Computed values

perovskite PbTiO3, (001) film at -3% biaxial strain, space group P4mm; r²SCAN+rVV10 (remark: not checked against measurements; functionals give different forms of the perovskite cell); mean bond length of Pb: 2.617 Å; shortest bond of Pb: 2.503 Å; effective coordination number of Pb: 7.8; largest displacement of Pb from its ideal site: 0.53 Å; mean bond length of Ti: 1.907 Å; shortest bond of Ti: 1.761 Å